Computed values

O vacancy near the Si(001)/SiO2 boundary (model no. 2), 0.2 Å from interface 1 in a-SiO2, coordinated by 2 Si by TASK (remark: one site in one model; shallow levels aren't counted) -> q for all E_F within the Si band gap 0.00 e